Computed values

tetragonal rutile SnO2, Re on Sn's site, charge +3 by r2SCAN (remark: such values missed their lab check, which had only other elements) => initial-state contribution to the Sn 3d XPS binding-energy shift from the pristine crystal, averaged over 2 atoms 3.2 Å from the defect centre 1.52 eV